DFT results

- NiAgPd2Al2 (P3m1): MACE-MPA-0 (machine-learned potential) lowest optical phonon at the zone centre (negative if imaginary) 97.04 cm⁻¹
- YMn2PbSi (I4mm): MACE-MPA-0 (machine-learned potential) (remark: not the ground state) lowest optical phonon at the zone centre (negative if imaginary) 81.99 cm⁻¹
- InRuNi2C (P4/mmm): HSE06 hybrid DFT lowest optical phonon at the zone centre (negative if imaginary) 126.5 cm⁻¹
- Rb2MgZn2S4 (C2/m): GGA-PBEsol lowest optical phonon at the zone centre (negative if imaginary) 58.20 cm⁻¹
- Ag6Co (R-3): MACE-MPA-0 (machine-learned potential) lowest optical phonon at the zone centre (negative if imaginary) 79.88 cm⁻¹
- Ni4Ru5Cu (P4/mmm): GGA-PBEsol lowest optical phonon at the zone centre (negative if imaginary) 67.98 cm⁻¹
- Ir4AgCu (Amm2): PET-OMat-S (machine-learned potential) lowest optical phonon at the zone centre (negative if imaginary) 90.55 cm⁻¹
- Zr2CoAu3 (P4mm): MACE-MPA-0 (machine-learned potential) lowest optical phonon at the zone centre (negative if imaginary) 60.20 cm⁻¹
- Tm2PdPtBi2 (P-4m2): PET-OMat-S (machine-learned potential) lowest optical phonon at the zone centre (negative if imaginary) 73.07 cm⁻¹
- La2Ir4GaSn3 (P-4m2): GGA-PBEsol lowest optical phonon at the zone centre (negative if imaginary) 33.67 cm⁻¹
- Y5ScSb6 (C2/m): PET-OMat-S (machine-learned potential) lowest optical phonon at the zone centre (negative if imaginary) 67.37 cm⁻¹
- Ga2AlBN4 (Pm): GGA-PBEsol lowest optical phonon at the zone centre (negative if imaginary) -118.1 cm⁻¹
- Mn3Pt2Pd5 (P4/mmm): PET-OMat-S (machine-learned potential) lowest optical phonon at the zone centre (negative if imaginary) 41.79 cm⁻¹
- InAlS3 (Pm-3m): GGA-PBEsol lowest optical phonon at the zone centre (negative if imaginary) -110.0 cm⁻¹
- LaPd4Zn (P-6m2): SevenNet-0 (machine-learned potential) lowest optical phonon at the zone centre (negative if imaginary) -41.30 cm⁻¹
- carbon dioxide (CO2) (P4_2/mnm): DFT-LDA lowest optical phonon at the zone centre (negative if imaginary) 125.6 cm⁻¹
- NdGa2Sb (P4/mmm): SevenNet-l3i5 (machine-learned potential) lowest optical phonon at the zone centre (negative if imaginary) -30.26 cm⁻¹
- C2H8IN (C2/m), at 4.5 gigapascals: PET-OMAD-S+D3(BJ) (machine-learned potential) (remark: doubtful: it relaxed to a cell whose proportions differ from the given one's by over 8%) lowest optical phonon at the zone centre (negative if imaginary) 47.49 cm⁻¹
- Lu (P63/mmc), +0.75% uniaxial strain along [11-20]: r2SCAN meta-GGA lowest optical phonon at the zone centre (negative if imaginary) 68.96 cm⁻¹
- VNiCoGa (F-43m): SevenNet-l3i5 (machine-learned potential) lowest optical phonon at the zone centre (negative if imaginary) 79.54 cm⁻¹
- TaIr2Co (Amm2): GGA-PBEsol lowest optical phonon at the zone centre (negative if imaginary) 101.8 cm⁻¹
- Ga4Al3As7 (R3): GFN1-xTB (tight binding) lowest optical phonon at the zone centre (negative if imaginary) 66.99 cm⁻¹
- Y2MnRu2 (Immm): GGA-PBEsol lowest optical phonon at the zone centre (negative if imaginary) 108.7 cm⁻¹
- LaYSbBi (R3m): HSE06 hybrid DFT lowest optical phonon at the zone centre (negative if imaginary) 92.93 cm⁻¹